With ωB97M-V//ωB97X-D3(BJ), we obtain for gaseous Ti(NHtBu)(OMe)3 (name: (tert-butylamido)trimethoxotitanium) a Ti 3d component of the MO hosting the attached electron after geometry relaxation of the anion of 84 %, an O 2p component of the MO hosting the attached electron after geometry relaxation of the anion of 4 %, a residual weight of the relaxed anion's extra-electron orbital after projecting out the occupied free-atom shells of 7 % and a √⟨r²⟩ of the excess-electron orbital at the anion's equilibrium structure of 1.2 Å.

Calculations on gaseous Ti(OMe)4(OMe2) (name: (dimethyl ether)tetramethoxotitanium) with ωB97M-V//ωB97X-D3(BJ) yield a Ti 3d component of the MO hosting the attached electron after geometry relaxation of the anion of 84 %, an O 2p component of the MO hosting the attached electron after geometry relaxation of the anion of 7 %, a residual weight of the relaxed anion's extra-electron orbital after projecting out the occupied free-atom shells of 5 % and a √⟨r²⟩ of the excess-electron orbital at the anion's equilibrium structure of 1.2 Å.